Calculated properties

Formula, Symmetry, System, Functional, Remark, Result
orthorhombic Sr₂ZnAsP(010), Cmc2₁, "Sr-terminated, with P beneath", r2SCAN+rVV10, -, calculated gap at face 0.71 eV
tetragonal BaSm₂PtO₅, P4/mbm, platinum on the samarium site, r2SCAN with HSE06 band edges, further charges may be stable; 4f levels left out, transition level above valence band (-1/-2) 2.23 eV; transition level below conduction band (-1/-2) 1.67 eV; transition level above valence band (-2/-3) 2.58 eV; transition level below conduction band (-2/-3) 1.31 eV
tetragonal AgHg₂GaS₄, I-42m, magnesium atom occupying a gallium lattice site, hybrid DFT (HSE06), -, transition level above valence band (+1/-1) 0.22 eV; transition level below conduction band (+1/-1) 0.96 eV
orthorhombic LiNO₃·3H₂O(001), Cmcm, "terminated by a half layer of Li, with O beneath", r2SCAN+rVV10, -, calculated gap at face 3.67 eV